HSE predicts that the B_Hf defect in baddeleyite-type hafnium dioxide (q = -1, B displaced from the lattice site on relaxation, similar to a vacancy–interstitial complex) has a shortest B–O distance among the neighbors of B and of its initial site of 1.36 Å, a radial force constant for the shortest B–O contact (counting O atoms neighbouring B or its unrelaxed site) of 26.6 eV/Å², a d(B–O) for the 2nd closest O neighboring B or its starting site of 1.37 Å, a spring constant for stretching between boron and the 2nd closest oxygen atom adjacent to it or to its initial position of 23.9 eV/Å², an interatomic distance from B to its 3rd nearest O among the neighbours of B and of its original site of 1.40 Å and a k_stretch(B–O) for the 3rd closest O to B among those adjacent to it or to its initial site of 20.4 eV/Å².
HSE gives the B_Mg defect in magnesium monoxide (Fm-3m, No. 225) (q = -1, B displaced from the lattice site after relaxation) a shortest B–O distance among the neighbors of B and of its initial site of 1.37 Å, a radial force constant for the shortest B–O contact (counting O atoms neighbouring B or its unrelaxed site) of 24.7 eV/Å², a B–O distance for the 2nd to 5th nearest O atoms among the neighbors of B and of its initial site of 2.36 Å, a longitudinal spring constant between boron and its 2nd through 5th nearest oxygen atoms among the neighbors of its relaxed and initial positions of 1.2 eV/Å², a B–O distance (6th nearest O among the neighbors of B and of its original site) of 2.90 Å and a stretching constant k(B–O) for the 6th nearest O among atoms neighboring B or its starting site of 1.3 eV/Å².
GGA-PBEsol predicts that the B_Be defect in wurtzite beryllium monoxide (P6₃mc, No. 186) (q = -1, B displaced from the lattice site after relaxation) has a B–O distance (4th nearest O among the neighbors of B and of its original site) of 2.66 Å and a stretching constant k(B–O) for the 4th nearest O among atoms neighboring B or its starting site of -1.0 eV/Å².
GGA-PBEsol predicts that B on Zn's site in wurtzite ZnO (P63mc) (charge +1) has a nearest-neighbor B–O distance of 1.53 Å, a bond-stretching force constant k between B and its nearest O neighbor of 5.2 eV/Å², a boron–oxygen separation for the 2nd through 4th closest neighboring oxygen atoms of 1.54 Å and a radial force constant kr between B and each of the 2nd to 4th closest neighbouring O atoms of 4.0 eV/Å².
GGA-PBEsol gives the B_Ga defect in β-gallia (C2/m, No. 12) (uncharged defect, B shifted from the ideal tetrahedral Ga position on relaxation) a shortest B–O distance among the neighbors of B and of its initial site of 1.40 Å, a radial force constant for the shortest B–O contact (counting O atoms neighbouring B or its unrelaxed site) of 20.1 eV/Å², an interatomic distance from B to each of its 2nd to 3rd nearest O among the neighbours of B and of its original site of 1.43 Å, a k_stretch(B–O) for the 2nd–3rd nearest O neighbouring B or its starting site of 15.8 eV/Å², a B–O distance (4th nearest O among the neighbors of B and of its original site) of 2.47 Å and a stretching constant k(B–O) for the 4th nearest O among atoms neighboring B or its starting site of -3.2 eV/Å².